Computed values

| Formula | Case | Functional | Remark | Fermi level above the amorphous In2O3 VBM at which charge states +4 and +2 have equal formation energy [eV] |
|---|---|---|---|---|
| Si substituting for In, with H added, near the a-HfO2/a-In2O3 interface | z = 3.1 Å into amorphous In2O3, with z = 0 at interface 1 | HSE06 | one site in one model; the glass itself may hold the carrier; includes a wider rearrangement of the stack; this method missed its lab check | 1.43 |